Relaxed structures from a DFT study of an O dangling bond (backed by one Ge) near the interface of GeO2 on Ge(111)

They can include metastable forms and reference structures, such as a clean host or a free molecule. Learned potentials proposed many of the starting structures, and made any amorphous part.

A periodic cell (Ge119H3O64, net moment 1 μB), relaxed in HSE06:
186
Lattice="12.0419 0 0 -2.007 10.4286 0 0.332 0.7601 27.855" pbc="T T T"
Ge 4.197 0.21 0.808
Ge 6.186 3.687 0.824
Ge 2.092 3.627 0.95
Ge 4.108 7.225 0.872
Ge 11.902 0.305 0.973
Ge -0.01 7.163 0.983
Ge 10.096 3.758 1.135
Ge 8.135 0.243 1.17
Ge 8.175 7.275 1.219
Ge 0.015 9.568 1.487
Ge 4.154 2.529 1.641
Ge 2.092 6.026 1.605
Ge 6.096 6.033 1.625
Ge 0.064 2.578 1.831
Ge 4.087 9.474 1.8
Ge 8.095 2.579 1.864
Ge 10.109 6.036 1.987
Ge 8.076 9.533 2.052
Ge 4.13 2.539 4.13
Ge 2.087 6.026 4.099
Ge 6.106 6.018 4.122
Ge 0.074 9.538 4.055
Ge 4.101 9.505 4.242
Ge 0.095 2.563 4.267
Ge 8.099 2.587 4.298
Ge 10.126 6.025 4.394
Ge 8.112 9.518 4.441
Ge 4.087 4.867 4.946
Ge 2.113 1.391 4.998
Ge 2.054 8.344 4.963
Ge 6.094 1.395 5.053
Ge 10.113 1.439 5.107
Ge 0.128 4.875 5.071
Ge 8.062 4.9 5.103
Ge 6.073 8.302 5.069
Ge 10.163 8.373 5.102
Ge 4.088 4.864 7.414
Ge 2.112 1.392 7.477
Ge 6.109 1.406 7.499
Ge 10.119 1.432 7.536
Ge 0.126 4.864 7.513
Ge 8.073 4.895 7.55
Ge 2.076 8.34 7.451
Ge 6.084 8.316 7.517
Ge 10.143 8.358 7.56
Ge 4.11 0.231 8.286
Ge 12.123 0.264 8.32
Ge 2.125 3.706 8.333
Ge 6.05 3.722 8.325
Ge 10.113 3.761 8.303
Ge 0.099 7.169 8.334
Ge 4.063 7.152 8.3
Ge 6.105 10.651 8.288
Ge 8.094 7.207 8.377
Ge 10.109 3.769 10.739
Ge 2.135 10.661 10.735
Ge 6.124 10.653 10.733
Ge 2.144 3.719 10.809
Ge 6.039 3.717 10.784
Ge 4.081 7.136 10.767
Ge 0.102 7.154 10.778
Ge 10.117 10.703 10.769
Ge 8.078 7.198 10.854
Ge 8.081 2.569 11.443
Ge 0.103 9.505 11.437
Ge 0.077 2.622 11.528
Ge 4.126 9.457 11.521
Ge 10.108 6.062 11.634
Ge 8.116 9.534 11.645
Ge 4.092 2.494 11.716
Ge 2.089 6.026 11.707
Ge 6.052 6.004 11.701
Ge 8.088 2.599 13.845
Ge 0.112 9.478 13.831
Ge 0.079 2.654 13.96
Ge 4.182 9.43 13.956
Ge 10.075 6.047 14.096
Ge 8.134 9.545 14.129
Ge 4.084 2.417 14.24
Ge 6.027 5.933 14.209
Ge 2.043 6.064 14.212
Ge 1.923 1.284 14.741
Ge 10.083 1.525 14.667
Ge 6.241 1.283 14.751
Ge 8.095 4.818 14.816
Ge 10.2 8.4 14.779
Ge 2.108 8.481 14.8
Ge 6.162 8.289 14.895
Ge 3.95 4.727 15.038
Ge 0.001 4.91 14.959
O 6.865 0.764 16.348
O 9.949 2.127 16.345
H 8.252 4.646 16.323
O 1.284 1.052 16.401
O 10.615 8.588 16.52
O 2.085 9.034 16.517
O 6.437 8.281 16.673
O 3.737 4.32 16.762
O 3.992 7.188 17.306
Ge -1.28 10.113 17.344
Ge 0.221 5.277 17.403
O 1.307 6.637 17.479
O 6.269 5.61 17.694
Ge 5.644 7.235 17.819
Ge 2.453 7.874 17.776
Ge 10.19 1.488 17.93
O 9.147 10.466 17.924
Ge 7.004 1.273 17.99
O 6.324 2.874 18.027
Ge 2.92 3.858 18.21
O 1.191 4.01 18.161
O 10.892 5.824 18.339
O 3.23 2.172 18.52
O 8.62 1.2 18.624
O -0.112 9.991 18.632
O 11.041 2.717 18.822
Ge 6.808 4.356 18.777
O 8.537 4.408 18.886
O 4.101 10.55 18.905
O 8.592 7.21 19.314
Ge 9.541 5.739 19.406
O 2.494 8.389 19.431
Ge 2.482 0.953 19.523
O 3.535 4.844 19.525
O 5.829 7.763 19.463
Ge 3.122 9.86 20.14
Ge 7.354 7.927 20.312
Ge 11.793 2.55 20.389
O 6.171 4.373 20.4
O 7.629 9.639 20.373
O 1.136 1.513 20.455
O 1.762 10.856 20.569
Ge 4.519 4.588 20.93
O 0.289 4.056 21.045
O 9.95 5.537 21.072
O 10.482 1.889 21.337
O 4.072 9.616 21.57
O 0.408 6.754 21.692
Ge 7.906 10.724 21.697
O 3.964 3.238 21.881
Ge -0.581 5.305 21.916
O 4.55 6.004 21.931
O 7.226 7.125 21.859
O 0.212 9.535 22.591
O 9.182 9.956 22.587
O 6.367 10.865 22.566
Ge 5.884 6.635 22.863
Ge 0.793 7.919 22.912
O 2.493 7.975 23.233
Ge 3.886 9.02 23.205
O 2.063 1.831 23.393
H 11.197 4.945 23.355
Ge 3.375 2.971 23.493
O 5.243 8.035 23.668
O 6.372 5.419 24.05
Ge 0.017 10.613 23.954
O 2.763 4.448 24.194
O -0.107 7.466 24.34
Ge 9.126 9.8 24.303
O 3.932 10.294 24.391
O 4.623 2.377 24.57
O 8.73 8.14 24.558
O -1.377 10.285 24.914
O 7.95 10.903 24.936
O 1.261 10.335 25.144
Ge 4.766 0.779 25.289
O 9.951 3.124 25.75
Ge 2.914 5.069 25.811
Ge 6.165 5.475 25.794
Ge 0.417 6.782 25.834
O -0.156 5.139 25.922
O 9.205 5.784 25.896
O 2.144 6.627 25.922
Ge 8.471 7.341 26.061
Ge 10.086 1.49 26.339
O 4.511 5.516 26.283
O 6.776 7.025 26.321
Ge 10.332 4.619 26.572
O 6.822 4.274 26.896
O 5.131 0.931 26.968
O 2.344 3.988 27.049
O -0.13 7.805 27.11
O 11.622 1.33 27.168
H 4.423 8.138 27.21
O 8.688 1.019 27.262
O 8.927 8.385 27.359

A periodic cell (Ge119H3O64, charge +1), relaxed in HSE06:
186
Lattice="12.0419 0 0 -2.007 10.4286 0 0.332 0.7601 27.855" pbc="T T T"
Ge 4.252 0.204 0.738
Ge 6.261 3.641 0.765
Ge 4.174 7.196 0.828
Ge 0.052 7.137 0.945
Ge 11.99 0.281 0.995
Ge 2.158 3.587 0.965
Ge 10.183 3.716 1.058
Ge 8.218 0.255 1.171
Ge 8.239 7.222 1.169
Ge 0.106 9.534 1.488
Ge 4.243 2.497 1.639
Ge 2.168 5.998 1.585
Ge 6.166 5.984 1.594
Ge 4.166 9.454 1.744
Ge 0.135 2.553 1.855
Ge 8.187 2.582 1.872
Ge 10.189 5.981 1.951
Ge 8.158 9.479 2.026
Ge 0.122 9.521 4.041
Ge 4.18 2.522 4.117
Ge 2.136 6.015 4.077
Ge 6.148 6.001 4.095
Ge 4.141 9.496 4.192
Ge 0.133 2.554 4.273
Ge 8.146 2.597 4.296
Ge 10.167 6.012 4.362
Ge 8.152 9.501 4.411
Ge 4.144 4.845 4.947
Ge 2.167 1.372 4.995
Ge 6.157 1.379 5.046
Ge 2.112 8.33 4.96
Ge 10.161 1.419 5.107
Ge 0.184 4.867 5.066
Ge 8.115 4.9 5.119
Ge 6.122 8.285 5.052
Ge 10.215 8.353 5.092
Ge 4.112 4.85 7.411
Ge 2.104 8.335 7.442
Ge 2.127 1.383 7.468
Ge 6.135 1.4 7.492
Ge 10.136 1.427 7.533
Ge 0.144 4.865 7.504
Ge 6.104 8.315 7.5
Ge 8.095 4.902 7.563
Ge 10.158 8.356 7.554
Ge 4.139 0.228 8.285
Ge 0.105 0.256 8.335
Ge 2.15 3.694 8.333
Ge 6.085 3.712 8.345
Ge 10.146 3.752 8.315
Ge 4.1 7.141 8.294
Ge 0.13 7.165 8.331
Ge 6.137 10.643 8.305
Ge 8.116 7.211 8.396
Ge 4.094 7.128 10.75
Ge 2.125 10.671 10.727
Ge 6.123 10.659 10.749
Ge 2.132 3.714 10.807
Ge 6.038 3.719 10.805
Ge 10.11 3.778 10.751
Ge 0.097 7.162 10.77
Ge 10.098 10.713 10.787
Ge 8.063 7.215 10.873
Ge 0.106 9.508 11.444
Ge 8.101 2.573 11.49
Ge 4.125 9.449 11.51
Ge 0.082 2.62 11.585
Ge 10.11 6.074 11.642
Ge 4.095 2.496 11.739
Ge 2.11 6.027 11.687
Ge 8.116 9.541 11.708
Ge 6.056 5.998 11.751
Ge 0.076 9.49 13.828
Ge 8.076 2.631 13.893
Ge 4.142 9.433 13.926
Ge 0.052 2.696 14.024
Ge 10.057 6.073 14.089
Ge 2.059 6.079 14.171
Ge 8.094 9.577 14.198
Ge 4.053 2.422 14.255
Ge 5.997 5.93 14.265
Ge 6.231 1.277 14.74
Ge 1.905 1.276 14.789
Ge 10.069 1.559 14.791
Ge 10.188 8.412 14.816
Ge 2.085 8.48 14.806
Ge 8.103 4.847 14.872
Ge 0.028 4.987 14.947
Ge 6.109 8.296 14.931
Ge 3.912 4.706 15.134
O 6.78 0.689 16.314
O 1.255 1.032 16.42
O 9.869 2.145 16.448
H 8.275 4.707 16.374
O 10.652 8.59 16.529
O 1.993 9 16.507
O 6.22 8.307 16.698
O 3.522 4.228 16.794
Ge 0.091 5.437 17.367
O 3.8 7.105 17.351
Ge -1.351 10.115 17.389
O 6.624 3.033 17.688
O 6.171 5.642 17.717
O 9.01 10.387 17.766
Ge 6.91 1.334 17.926
O 10.484 5.677 17.873
O 0.991 6.838 17.873
Ge 5.466 7.23 17.858
Ge 2.327 7.925 17.861
Ge 10.064 1.396 18.019
O 0.956 4.111 18.114
Ge 2.67 3.897 18.291
O 8.472 1.004 18.602
O 2.889 2.23 18.688
O 5.635 0.609 18.8
Ge 6.755 4.378 18.78
O -0.291 10.04 18.751
O 10.888 2.546 19.006
O 8.444 7.332 19.093
O 8.41 4.544 19.27
Ge 9.476 5.931 19.279
O 2.527 8.576 19.435
O 3.309 4.928 19.549
O 5.688 7.823 19.461
Ge 2.219 0.991 19.733
Ge 3.015 10.109 20.135
O 5.88 4.04 20.237
Ge 7.273 7.957 20.235
O 7.545 9.643 20.426
O 0.847 1.429 20.693
Ge 11.458 2.431 20.665
O 10.345 6.188 20.73
O 1.568 10.91 20.682
Ge 4.344 4.532 20.9
O -0.009 3.98 21.189
O 4.21 10.029 21.349
O 10.076 1.818 21.537
O 0.88 6.643 21.749
O 7.22 6.925 21.655
O 3.692 3.222 21.833
Ge -0.5 5.543 21.835
O 4.557 5.906 21.92
Ge 7.542 10.6 21.902
O 0.269 9.424 22.55
O 9.03 9.963 22.601
Ge 5.915 6.578 22.784
Ge 1.264 7.98 22.826
O 6.152 10.439 22.864
O 2.901 8.416 22.964
Ge 4.529 9.463 23.014
H 10.939 5.399 23.209
O 2.012 1.734 23.465
Ge 3.285 2.908 23.489
O 5.409 8.013 23.571
Ge 0.087 10.475 23.922
O 6.423 5.369 23.998
O 2.729 4.393 24.243
O 0.358 7.504 24.283
Ge 9.176 9.694 24.279
O 4.624 2.358 24.475
O 8.854 7.999 24.505
O 4.155 10.381 24.483
O -1.308 10.126 24.88
O 1.361 10.284 25.108
O 8.028 10.664 25.144
Ge 4.845 0.767 25.204
O 10.199 3.053 25.66
Ge 6.248 5.385 25.735
Ge 2.998 4.968 25.85
Ge 0.63 6.803 25.803
O -0.033 5.184 25.86
O 9.255 5.665 25.889
Ge 8.543 7.242 26.008
O 2.324 6.554 26.112
Ge 10.235 1.446 26.336
O 4.625 5.307 26.319
O 6.852 6.927 26.312
Ge 10.488 4.573 26.471
O 5.128 1.015 26.918
O 6.945 4.208 26.871
O 2.395 3.899 27.096
O -0.011 7.797 27.077
O 11.763 1.318 27.198
H 4.502 8.084 27.164
O 8.8 1.184 27.296
O 9.016 8.274 27.325

A periodic cell (Ge238H7O128, net moment 1 μB), relaxed in HSE06:
373
Lattice="10.0349 10.4286 0 -14.0489 10.4286 0 0.332 0.7601 27.855" pbc="T T T"
Ge -9.857 10.627 0.803
Ge 2.184 10.632 0.81
Ge -7.868 14.104 0.826
Ge 4.175 14.106 0.825
Ge -7.942 7.212 0.877
Ge 4.1 7.213 0.876
Ge -0.142 0.291 0.976
Ge 2.09 3.616 0.952
Ge -0.015 7.145 0.989
Ge -2.14 10.718 0.998
Ge 0.084 14.045 0.954
Ge -2.024 17.575 0.988
Ge -1.947 3.744 1.133
Ge -3.955 14.172 1.139
Ge -3.874 7.264 1.224
Ge -5.919 10.657 1.185
Ge 6.123 10.657 1.169
Ge -5.881 17.691 1.22
Ge -12.024 9.554 1.483
Ge 0.023 9.551 1.492
Ge -5.945 6.024 1.629
Ge 2.094 6.015 1.609
Ge -9.893 12.946 1.641
Ge 2.15 12.95 1.647
Ge 0.085 16.444 1.608
Ge -7.953 16.452 1.628
Ge 0.069 2.567 1.832
Ge -7.957 9.463 1.804
Ge 4.087 9.465 1.801
Ge -1.937 12.998 1.838
Ge -5.951 12.997 1.869
Ge 6.092 12.996 1.862
Ge -1.933 6.024 1.991
Ge -3.941 16.454 1.993
Ge -3.96 9.523 2.063
Ge 8.08 9.524 2.053
Ge -5.941 6.012 4.126
Ge 2.082 6.018 4.102
Ge -11.971 9.529 4.054
Ge 0.072 9.528 4.06
Ge -9.924 12.962 4.131
Ge 2.119 12.963 4.135
Ge -7.948 16.441 4.125
Ge 0.074 16.447 4.102
Ge -7.946 9.499 4.246
Ge 4.097 9.499 4.243
Ge 0.091 2.555 4.267
Ge -5.952 13.008 4.302
Ge -1.916 12.985 4.272
Ge 6.09 13.007 4.296
Ge -1.921 6.017 4.397
Ge -3.933 9.51 4.45
Ge 8.109 9.51 4.441
Ge -3.928 16.446 4.399
Ge 4.09 4.864 4.947
Ge 2.083 15.293 4.949
Ge -9.985 8.34 4.966
Ge 2.06 8.339 4.967
Ge -11.933 11.814 4.996
Ge 0.109 11.814 4.999
Ge -3.977 4.893 5.103
Ge 0.129 4.869 5.07
Ge -5.965 8.299 5.074
Ge 6.077 8.3 5.07
Ge -1.876 8.366 5.103
Ge -7.951 11.822 5.053
Ge 4.092 11.822 5.052
Ge -3.932 11.863 5.11
Ge 8.109 11.862 5.106
Ge -5.985 15.323 5.106
Ge -1.878 15.3 5.073
Ge -3.884 18.797 5.1
Ge 4.085 4.862 7.415
Ge 2.077 15.29 7.416
Ge -3.973 4.891 7.55
Ge 0.121 4.861 7.512
Ge -9.97 8.336 7.454
Ge -5.963 8.313 7.522
Ge 2.073 8.336 7.454
Ge 6.08 8.314 7.519
Ge -11.941 11.817 7.476
Ge -7.943 11.832 7.499
Ge 0.102 11.817 7.477
Ge 4.1 11.832 7.498
Ge -3.932 11.856 7.537
Ge 8.109 11.857 7.534
Ge -1.886 15.29 7.514
Ge -1.903 8.353 7.561
Ge -5.98 15.32 7.551
Ge -3.91 18.783 7.559
Ge 0.084 0.262 8.318
Ge 2.127 3.706 8.329
Ge -1.927 3.758 8.299
Ge -7.976 7.153 8.302
Ge 0.101 7.167 8.332
Ge 4.067 7.153 8.3
Ge -9.936 10.66 8.283
Ge -5.933 10.651 8.287
Ge -1.922 10.689 8.319
Ge 2.107 10.66 8.283
Ge 6.109 10.652 8.287
Ge 0.12 14.134 8.331
Ge -7.996 14.15 8.325
Ge -3.934 14.187 8.301
Ge 4.046 14.151 8.326
Ge -1.907 17.596 8.333
Ge -3.945 7.204 8.376
Ge -5.951 17.635 8.375
Ge -1.938 3.769 10.734
Ge -9.91 10.663 10.732
Ge -5.919 10.654 10.732
Ge 2.133 10.664 10.732
Ge 6.123 10.655 10.732
Ge -3.944 14.197 10.736
Ge 2.138 3.721 10.805
Ge -7.964 7.138 10.769
Ge 4.079 7.139 10.768
Ge 0.099 7.154 10.776
Ge -1.927 10.699 10.767
Ge 10.114 10.701 10.766
Ge -8.015 14.145 10.783
Ge 0.131 14.148 10.807
Ge 4.027 14.146 10.784
Ge -1.908 17.582 10.776
Ge -3.967 7.198 10.854
Ge -5.973 17.628 10.852
Ge -11.935 9.507 11.43
Ge 0.11 9.507 11.432
Ge -5.965 13.001 11.44
Ge 6.076 13.003 11.44
Ge 0.079 2.624 11.522
Ge -7.911 9.463 11.515
Ge 4.132 9.463 11.515
Ge -1.928 13.05 11.523
Ge -1.931 6.063 11.632
Ge -3.921 9.537 11.645
Ge 8.12 9.538 11.645
Ge -3.938 16.492 11.632
Ge -5.986 6.007 11.7
Ge 2.092 6.031 11.703
Ge -9.956 12.927 11.713
Ge 2.086 12.927 11.715
Ge -7.992 16.435 11.697
Ge 0.084 16.458 11.704
Ge -11.937 9.482 13.822
Ge 0.109 9.482 13.825
Ge -5.97 13.029 13.842
Ge 6.072 13.032 13.843
Ge -7.865 9.439 13.949
Ge 4.179 9.439 13.95
Ge 0.078 2.66 13.952
Ge -1.931 13.083 13.953
Ge -1.973 6.047 14.093
Ge -3.911 9.549 14.13
Ge 8.13 9.552 14.13
Ge -3.982 16.475 14.093
Ge -6.019 5.941 14.209
Ge 2.038 6.074 14.207
Ge -9.971 12.856 14.237
Ge 2.072 12.856 14.239
Ge -8.025 16.368 14.204
Ge 0.029 16.498 14.208
Ge -12.123 11.719 14.733
Ge -7.81 11.721 14.748
Ge -0.08 11.718 14.737
Ge 4.234 11.721 14.75
Ge -3.966 11.961 14.666
Ge 8.079 11.966 14.663
Ge -3.947 4.825 14.816
Ge -1.837 8.402 14.771
Ge -9.933 8.489 14.786
Ge 2.113 8.493 14.794
Ge -5.954 15.25 14.814
Ge -3.848 18.831 14.771
Ge -5.879 8.298 14.893
Ge 6.163 8.296 14.893
Ge 3.951 4.739 15.03
Ge 0.006 4.919 14.955
Ge 1.944 15.167 15.037
Ge -2.005 15.341 14.951
H -3.794 4.658 16.323
O -7.183 11.211 16.344
O 4.86 11.207 16.346
O -4.104 12.556 16.344
O 7.943 12.57 16.34
H -5.805 15.083 16.321
O -12.775 11.488 16.388
O -0.723 11.486 16.394
O -1.411 8.591 16.509
O -9.946 9.046 16.502
O 2.115 9.052 16.51
O -3.434 19.023 16.51
O -5.612 8.292 16.671
O 6.428 8.279 16.672
O 3.739 4.327 16.753
O 1.733 14.752 16.759
O -8.052 7.189 17.311
O 3.987 7.172 17.314
Ge -1.278 10.116 17.335
Ge -3.295 20.55 17.333
Ge 0.221 5.297 17.396
Ge -1.787 15.709 17.392
O -0.707 17.076 17.429
O 1.283 6.676 17.461
O -5.773 5.622 17.699
O -7.774 16.035 17.699
Ge -6.399 7.247 17.823
Ge 5.642 7.229 17.82
Ge -9.596 7.879 17.757
Ge 2.457 7.886 17.77
O -2.899 10.456 17.901
O 9.139 10.473 17.912
Ge -3.862 11.908 17.927
Ge 8.182 11.929 17.925
Ge -7.049 11.697 17.994
Ge 4.996 11.714 17.99
O 4.314 13.314 18.029
O -7.729 13.298 18.054
Ge 2.924 3.87 18.204
O 1.197 4.043 18.166
Ge 0.915 14.294 18.209
O -0.813 14.455 18.16
O -1.159 5.83 18.324
O -3.155 16.258 18.331
O -10.832 12.607 18.499
O 1.219 12.607 18.519
O -12.164 10.001 18.623
O -0.111 9.997 18.625
O -5.431 11.62 18.621
O 6.614 11.643 18.622
O -0.995 2.724 18.818
O -2.999 13.131 18.815
Ge -7.233 14.785 18.787
Ge 4.801 14.796 18.78
O -3.506 4.415 18.891
O -7.949 10.531 18.889
O 4.105 10.562 18.909
O -5.504 14.837 18.894
O -3.458 7.218 19.305
O -5.46 17.64 19.311
Ge -2.504 5.752 19.4
O -9.586 8.391 19.412
O 2.498 8.398 19.426
Ge -4.502 16.175 19.405
O 3.548 4.842 19.524
O -6.212 7.784 19.463
O 5.827 7.763 19.462
Ge -11.575 11.392 19.51
Ge 0.473 11.386 19.521
O 1.53 15.278 19.526
Ge -8.942 9.854 20.122
Ge 3.123 9.868 20.138
Ge -4.684 7.946 20.311
Ge -6.696 18.356 20.31
Ge -0.252 2.556 20.388
O -4.388 9.649 20.384
O 7.627 9.639 20.372
Ge -2.264 12.966 20.39
O -7.867 14.815 20.412
O 4.163 14.807 20.404
O 1.135 1.523 20.453
O -0.872 11.937 20.459
O -10.286 10.871 20.552
O 1.761 10.861 20.566
Ge -9.522 15.02 20.934
Ge 2.512 15.024 20.933
O 0.283 4.061 21.047
O -1.722 14.477 21.034
O -2.088 5.558 21.065
O -4.084 15.992 21.071
O -3.576 12.317 21.337
O 8.475 12.316 21.335
O -8.016 9.575 21.552
O 4.069 9.621 21.572
O 0.416 6.757 21.698
Ge -4.155 10.727 21.721
Ge 7.907 10.723 21.695
O -1.565 17.164 21.705
Ge -0.584 5.315 21.915
O 4.547 6.008 21.935
O -4.812 7.125 21.852
O -10.073 13.668 21.885
O 1.957 13.674 21.885
Ge -2.577 15.729 21.913
O 2.543 16.44 21.935
O -6.824 17.555 21.859
O 0.216 9.538 22.598
O 9.182 9.95 22.584
O -2.848 9.97 22.596
O -5.643 10.868 22.602
O 6.37 10.867 22.567
O -1.777 19.947 22.589
Ge -6.152 6.642 22.86
Ge 5.883 6.638 22.864
Ge 0.797 7.923 22.918
Ge -1.198 18.333 22.926
O 2.496 7.98 23.244
Ge -8.154 9.019 23.196
Ge 3.889 9.026 23.207
O -9.542 7.97 23.292
H -2.851 15.363 23.348
H -0.856 4.953 23.351
O -11.972 12.248 23.385
O 0.059 12.263 23.398
H -5.476 11.133 23.516
Ge -10.667 13.396 23.493
Ge 1.371 13.404 23.496
O -6.787 8.047 23.663
O 5.247 8.04 23.668
Ge -12.013 10.602 23.946
Ge 0.021 10.617 23.96
O -5.669 5.425 24.05
O -7.68 15.848 24.051
O 2.761 4.439 24.196
O 0.754 14.879 24.2
O -0.107 7.47 24.345
Ge -2.899 9.794 24.305
O -2.115 17.884 24.345
Ge -4.914 20.22 24.301
O -8.091 10.315 24.368
O 3.937 10.3 24.394
O -3.301 8.136 24.564
O -9.423 12.806 24.578
O 2.618 12.811 24.575
O -5.305 18.558 24.559
O -1.37 10.294 24.926
O 7.957 10.889 24.939
O -3.373 20.708 24.905
O -4.088 10.882 24.968
O -10.769 10.326 25.137
O 1.265 10.34 25.149
Ge -9.275 11.202 25.285
Ge 2.763 11.212 25.292
O -2.091 3.111 25.751
Ge 2.911 5.061 25.813
Ge -5.878 5.475 25.794
Ge 0.413 6.773 25.834
O -4.092 13.531 25.762
Ge 0.907 15.494 25.819
Ge -7.887 15.9 25.796
Ge -1.596 17.198 25.839
O -0.16 5.129 25.911
O -2.84 5.775 25.902
O 2.14 6.618 25.925
O -2.167 15.553 25.919
O -4.85 16.196 25.899
O 0.13 17.046 25.947
Ge -3.568 7.336 26.066
Ge -5.575 17.76 26.061
O 4.509 5.51 26.285
O -5.265 7.025 26.323
Ge 8.081 11.905 26.341
O 2.504 15.947 26.285
O -7.272 17.449 26.32
Ge -3.944 11.905 26.372
Ge -1.71 4.609 26.571
Ge -3.718 15.036 26.576
O -7.23 14.697 26.897
O 4.812 14.701 26.897
O 2.339 3.98 27.05
O -8.909 11.34 26.967
O 3.126 11.361 26.973
O -0.14 7.785 27.117
O 0.341 14.406 27.053
O -2.155 18.212 27.118
O -0.418 1.318 27.169
H -7.627 8.122 27.215
H 4.415 8.121 27.213
O -2.408 11.742 27.185
O -5.354 11.437 27.276
O 6.681 11.435 27.261
O -3.115 8.38 27.366
O -5.121 18.8 27.362
